{"compound": "Ba1 Br1 N1 Sr1", "space_group": "R3m", "system": "+1.2% uniaxial strain along [0001]", "method": "DFT-PBE", "calculated E_g (direct) [eV]": 1.595}
{"compound": "calcite-type zinc(II) carbonate", "method": "GW (G0W0@PBE)", "calculated E_g (direct) [eV]": 7.219}
{"compound": "InGa3Se4", "space_group": "P3m1", "method": "GW (G0W0@PBE)", "calculated E_g (direct) [eV]": 1.304}
{"compound": "Al2 Ga1 In1 O6", "space_group": "R3", "method": "HSE06@PBE", "calculated E_g (direct) [eV]": 4.507}